{"formula": "amorphous phase of In-Ga-Zn-O with 1:3:6 cation stoichiometry", "case": "O atom (neighbours Zn at 1.90 Å (which has 2 O), In at 2.07 Å (5 O), In at 2.13 Å (5 O); 3.03 Å from the defect) at an O vacancy holding one H (charge 0; as H on metal; the missing O was bonded to 1 Ga and 3 Zn; nearest metals Zn at 1.5 Å, Zn at 1.9 Å, Zn at 2.3 Å, Ga at 2.5 Å and In at 3.6 Å)", "xc": "LAK on r²SCAN geometries", "remark": "not checked against measurements; a learned potential made the glass; it may ionize in a larger cell; this form is never the stable one in HSE06", "isotropic ¹⁷O hyperfine coupling [MHz]": -51.4, "principal ¹⁷O hyperfine value (smallest in size) [MHz]": -43.6, "principal ¹⁷O hyperfine value (middle in size) [MHz]": -43.8, "principal ¹⁷O hyperfine value (largest in size) [MHz]": -66.7}
{"formula": "amorphous In-Ga oxide (In:Ga = 1:5)", "case": "O atom (neighbours Ga at 1.85 Å (which has 4 O), Ga at 1.89 Å (4 O), Ga at 1.94 Å (3 O); 3.32 Å from the defect) at an O vacancy with one H 2.1 Å away (charge 0; as H on metal; the missing O was bonded to 3 Ga; the metals nearest to the vacant site are Ga at 1.7 Å, Ga at 2.2 Å, Ga at 2.4 Å, Ga at 3.2 Å and Ga at 3.4 Å)", "xc": "HSE06 on r²SCAN geometries", "remark": "not checked against measurements; a learned potential made the glass; this form is never the stable one in HSE06", "isotropic ¹⁷O hyperfine coupling [MHz]": -89.0, "principal ¹⁷O hyperfine value (smallest in size) [MHz]": -79.0, "principal ¹⁷O hyperfine value (middle in size) [MHz]": -79.0, "principal ¹⁷O hyperfine value (largest in size) [MHz]": -110}
{"formula": "amorphous phase of In-Ga-Zn-O with 1:2:1 cation stoichiometry", "case": "O atom (neighbours Ga at 1.91 Å (which has 5 O), Ga at 2.14 Å (3 O), In at 2.16 Å (5 O), In at 2.26 Å (5 O); 3.78 Å from the defect) at an O vacancy holding one H (charge 0; as H on metal; the missing O was bonded to 2 Ga and 1 Zn; nearest metals Ga at 1.7 Å, Ga at 1.9 Å, Zn at 2.6 Å, Ga at 3.0 Å and Ga at 3.2 Å)", "xc": "LAK on r²SCAN geometries", "remark": "not checked against measurements; a learned potential made the glass; it may ionize in a larger cell; this form is never the stable one in HSE06", "isotropic ¹⁷O hyperfine coupling [MHz]": -74.3, "principal ¹⁷O hyperfine value (smallest in size) [MHz]": -66.2, "principal ¹⁷O hyperfine value (middle in size) [MHz]": -66.3, "principal ¹⁷O hyperfine value (largest in size) [MHz]": -90.3}
{"formula": "a-GaZnO (Ga:Zn = 5:1)", "case": "O atom (neighbours Ga at 1.86 Å (which has 5 O), Ga at 1.87 Å (3 O), Ga at 1.87 Å (4 O); 2.99 Å from the defect) at an O vacancy with one H 2.3 Å away (charge 0; as H on metal; the missing O was bonded to 3 Ga; the metals nearest to the vacant site are Ga at 1.8 Å, Ga at 2.0 Å, Ga at 2.2 Å, Ga at 3.1 Å and Zn at 3.4 Å)", "xc": "DFT-r2SCAN", "remark": "not checked against measurements; a learned potential made the glass; this form is never the stable one in HSE06", "isotropic ¹⁷O hyperfine coupling [MHz]": -51.1, "principal ¹⁷O hyperfine value (smallest in size) [MHz]": -43.5, "principal ¹⁷O hyperfine value (middle in size) [MHz]": -43.8, "principal ¹⁷O hyperfine value (largest in size) [MHz]": -66.1}